First-principles data

Formula; System; Method; Remark; Log10 of the reverse rate constant in s⁻¹ (250 °C)
amorphous SiO2 film surface with an areal OH density of 4.1/nm²; "reaction O-H* + HfCp(NMe2)3 → O-Hf(C5H5)(NMe2)2* + HNMe2 (HfCp(NMe2)3 = (cyclopentadienyl)tris(dimethylamido)hafnium) at a full inhibitor layer of bis(dimethylamino)dimethylsilane (bound by SiMe2(NMe2)2 + H* → SiC4H12N* + C2H7N; 2.1 per nm²), at a gas pressure of 10 Pa, in a 1.45 nm² simulation cell"; transition-state theory on HSE06-D3(BJ)//r²SCAN+rVV10; "not checked against measurements; an unconfirmed saddle; includes a rearrangement of the surface; one patch of a glass that a learned potential made; the slab has a lower form; with estimated vibrations"; 6.0